Calculated properties

Calculations on Cs2Cd2Te3 [C2/c] with r2SCAN yield a volume of 42.0 Å³ per atom. With r²SCAN+rVV10, we obtain for Pt2SiS6 [Pnnm] a volume of 17.4 Å³ per atom.